Simulation summary

With MS0, we obtain for a Ta_V center in pyrochlore Y2V2O7 (site fraction 1/8) (remark: doubtful: the average over energy may be far from the value at the Fermi level itself, and can even change the other way) a DOS within ~0.4 eV of EF of 0.108 states/eV per atom. With PBEsol, we obtain for a neutral H_i center in HfAg3 [P4/nmm] (periodic cell with 32 atoms) a DOS within ~0.4 eV of EF of 0.348 states/eV per atom. Calculations on HfSnS3Te [Cm] with vdW-DF-C09 yield a DOS within ~0.4 eV of EF of 0.118 states/eV per atom. Calculations on Co3Ga3Ge [R-3m] with r2SCAN yield a DOS within ~0.4 eV of EF of 0.398 states/eV per atom, a spin polarization near the Fermi level of 11.45 % and a maximum spin magnetic moment on a single atom of 0.592 Bohr magnetons. With LDA, we obtain for a neutral Au-on-Cu antisite in AuCuIn4 [P4/mmm] (24-atom cell) a DOS within ~0.4 eV of EF of 0.315 states/eV per atom. Calculations on a Ge_Si center (site 3 of 7) in MoSi7C8 [P3m1] (14.3% Ge doping) with AM05 yield a DOS within ~0.4 eV of EF of 0.121 states/eV per atom. Calculations on GaAl3N2Sb2 [Cmm2] with r2SCAN+SOC yield a DOS within ~0.4 eV of EF of 0.202 states/eV per atom. With MS-B86bl, we obtain for Zr4IrPt7Ag4 [C2] (far configuration) a DOS within ~0.4 eV of EF of 0.371 states/eV per atom.